Pd2Ag5 in P-1, no. 2 by HSE06 -> density of states within about 0.4 eV of the Fermi level 0.218 states/eV per atom
HgZn2SSe2 in Pm, no. 6, Ga_Zn defect (site 2 of 4), 1 out of 8 by r²SCAN -> lattice constant a 7.030 Å, lattice constant b 4.066 Å, lattice constant c 10.12 Å, mean distance from the doped site to its 4 nearest neighbours 2.438 Å, change in volume per atom 1.625 %
SiSn in Pnnm, no. 58, (001) slab, 10.6 Å layer with hydrogen surface passivation by HSEsol -> electron affinity 3.29 eV
Ga2TeS in P-3m1, no. 164, nanosheet, 1L nanosheet by LDA (remark: doubtful) -> electron affinity 4.22 eV
ScCu2Al3 in P6/mmm, no. 191, Hf_Sc defect, 11.1% Hf-doped by GGA-PBEsol -> density of states within about 0.4 eV of the Fermi level 0.319 states/eV per atom
Ba2GeO2Te2 in P2_1/m, no. 11 by LDA (remark: doubtful: it includes the strain energy of another functional's geometry) -> energy of formation -1.90 eV/atom
BaCaGa2Si2 in P6_3/mmc, no. 194, V_Ca^× defect, 36-atom host supercell, chemical potentials taken from the elemental phases by GGA-PBEsol -> defect formation energy 2.62 eV
La2WN4 in Fddd by r²SCAN -> mean electron mass 0.44 m_e